Simulation summary

| Compound | Space group | Theory | Calculated lowest direct bandgap [eV] |
|---|---|---|---|
| BaO2 | Cmcm | sX-LDA | 4.119 |